Simulation summary

formula & system & theory & remark & log10 of the net rate per site in s⁻¹, ignoring competing reactions (150 °C) & log10 of the net rate per site in s⁻¹, ignoring competing reactions (250 °C) & log10 of the net rate per site in s⁻¹, ignoring competing reactions (350 °C) & log10 of the net rate per site in s⁻¹, ignoring competing reactions (450 °C) \\
\hline
aminated (001) surface of monoclinic HfO2 with bridging NH2 and OH densities of 3.8 and 3.8 nm⁻², respectively & reaction MoOCl4 → MoOCl3* + Cl*, at a gas pressure of 10 Pa, in a 1.06 nm² simulation cell & transition-state theory on HSE06-D3(BJ)//r2SCAN+rVV10 & r2SCAN+rVV10 missed its lab check on sticking probabilities; the product can fall back, so it assumes a further step that takes 1 s; the saddle may be that of another motion; the slab has a lower form & 3.9 & 2.9 & 0.4 & -1.6 \\
low-cristobalite SiO2(101) carrying 4.9 surface-bound OCH3 species per nm² & reaction HfCl4 → HfCl3* + Cl* (opening one of the surface's Si-O bonds), at a gas pressure of 10 Pa, in a 1.63 nm² simulation cell & transition-state theory on ωB97M-V//r2SCAN+rVV10 & r2SCAN+rVV10 missed its lab check on sticking probabilities; a higher saddle may lie on the way; the product can fall back, so it assumes a further step that takes 1 s; with estimated vibrations & -18.3 & -17.3 & -16.9 & -16.6 \\